First-principles data

Compound & Space group & System & Method & DOS at EF per conductor atom [states/(eV atom)] \\
\hline
NiAl & Pm-3m & free-standing 0.74 nm thick (111) film, 9 atomic layers, both faces Al-terminated, with 7.1 H atoms/nm² adsorbed in an ordered layer on the top face & RPBE on rescaled r2SCAN geometries & 0.403 \\